| Formula | System | Functional | Remark | Result |
|---|---|---|---|---|
| parallel bilayer of MgCl2 with its upper layer shifted 1/6 of the cell's long diagonal from AbC CaB stacking | AbC AbC at 1/3, with sites lettered bottom first and anions capitalized | r2SCAN+rVV10 | not checked against measurements | energy relative to AbC AbC stacking 28.86 meV per unit cell; interlayer spacing between the facing atomic planes 3.454 Å |
| PtSSe (S-Pt-Se from the bottom) on SnS₂ bilayer with the SnS₂ layer on AbC and the PtSSe layer on BcA sites | site letters run upward, cations lowercase and anions uppercase, layers constrained to equal in-plane lattice constants | r2SCAN+rVV10 | not checked against measurements | energy relative to AbC AbC stacking 1.03 meV per unit cell; interlayer spacing between the facing atomic planes 2.982 Å; electrostatic potential step (vacuum above minus below) 663.4 mV; interlayer shear mode of rigid layers 18.0 cm-1; interlayer breathing mode of rigid layers 31.4 cm-1; electron transfer from the lower layer to the upper 1.31 ×10¹² cm⁻² |